Simulation summary

## triclinic ZrIn8Bi8Sr7Ba8O48 (space group P1)
B3LYP results
magnetization M: 0.00 Bohr magnetons per atom

## rhombohedral Sn2Ni2ZrSc (space group R3m)
DFT-r2SCAN results
magnetization M: 0.00 Bohr magnetons per atom